First-principles data

According to G0W0 with spin-orbit coupling, the thallium tin sulfide Tl$_{4}$SnS$_{3}$ (P2$_{1}$/c, monoclinic) has a theoretical band gap of 1.52 eV.
According to r²SCAN, the barium nickel arsenide Ba$_{3}$Ni$_{3}$As$_{4}$ (P$\bar{6}$2m, hexagonal) has a formation energy of -0.68 eV per atom.
According to r2SCAN+rVV10, tetragonal TbSn3Bi5 (P4/nmm, No. 129) has a density of 9.23 g/cm³, an energy above competing phases of 118 meV/atom and a states at Fermi level of 0.45 per eV per atom.
According to r²SCAN, ZrVZn (Imm2) has a density of 6.86 g/cm³, an energy above competing phases of 27 meV/atom, a cohesive energy of 4.13 eV/atom and a states at Fermi level of 0.74 per eV per atom.
According to r²SCAN, the yttrium indium nitride Y$_{2}$In$_{3}$N$_{5}$ (R$\bar{3}$m, rhombohedral) has a theoretical band gap of 1.59 eV.
According to r²SCAN, hexagonal iron monostannide has a shear modulus of 52 GPa and a Young's modulus of 133 GPa.
At the r2SCAN+rVV10 level, the (0001) surface of Sr$_{3}$As$_{4}$O$_{12}$Br$_{2}$ (P$\bar{3}$, trigonal) shows a surface energy of 0.08 J/m².
According to r2SCAN+U+rVV10, the zinc manganese tin oxide Zn$_{2}$MnSnO$_{6}$ (P$\bar{3}$1c, trigonal) has a volume of 10.8 Å³ per atom.
According to r2SCAN+rVV10, NiRh$_{4}$Bi$_{5}$ intermetallic (Cmcm, orthorhombic) has a magnetic moment of 0.00 μB per atom.
At the r2SCAN+U+rVV10 level, Ba4ZnScOsMoO12 (P63mc) shows a bulk modulus of 134 GPa.
At the r²SCAN level, the (10$\bar{1}$) surface of barium magnesium oxide Ba$_{2}$MgO$_{3}$ (C2/c, monoclinic) shows a surface energy of 0.70 J/m².
At the r²SCAN level, the hafnium copper silicide Hf$_{2}$CuSi$_{3}$ (Amm2, orthorhombic) shows a density of 8.73 g/cm³, an energy above competing phases of 234 meV/atom, a cohesive energy of 5.48 eV/atom and a states at Fermi level of 0.50 per eV per atom.